DFT results

1. YPt5Si [P4/mmm, No. 123]: r²SCAN modulus of rigidity (G) 76.5 GPa, elastic modulus (E) 204 GPa, ν 0.33, ρ_calc 15.7 g/cm^3, bulk modulus 203 GPa, universal anisotropy index (5G_V/G_R + K_V/K_R − 6) 0.57